Simulation summary

Rb2NaMgF6 (I4/mmm) / BEEF-vdW / electronic DOS in a window of about ±0.4 eV centered on the Fermi energy: 1.472 states/eV per atom